Computed values

Formula & Case & Method & Remark & Ru 3d5/2 core-level binding energy relative to E$_{F}$ (calibrated against one experimental peak) [eV] & ΔBE(Ru 3d5/2) vs. the substrate peak [eV] \\
\hline
adsorbate-free Ru (0001) facet & surface Ru atom (bonded to H and 9 Ru; level with the adsorbate-free surface's top heavy atom; one of 2 alike) beside intact adsorbed SiMe3(NHSiMe3), θ = 0.99 nm⁻² & PBEsol ΔSCF on r²SCAN+rVV10 geometries & its lab check passed, but had no case like this; at best metastable, as a reacted form is lower & 279.73 & -0.26 \\